Formula; System; Method; Single-axis r.m.s. vibration amplitude of bismuth at 298 K calculated with the PBEsol functional [Å]
rhombohedral AlBiO3; element: Bi; PBEsol, harmonic; 0.078